compound	symmetry	system	method	remark	result
In₂Ga₃AlAsP₅	Cm	-	PBEsol	-	hole mass (harmonic mean over directions) 0.222 m_e; energy of mixing from In2Ga3AlP6 and In2Ga3AlAs6 in the Cm structure 7.169 meV/atom
MnNiTi2O6	R3	neutral Ti-on-Mn antisite, 40-atom cell, from the pure elements	revPBE	doubtful: it includes the strain energy of another functional's geometry	defect formation energy -2.47 eV